DFT results

Within HSE, VZrCl6 in No. 162 (wavelength: 589) is found to have a n(589 nm, HSE06) of 2.00 and a HSE06 birefringence at 589 nm of 0.443.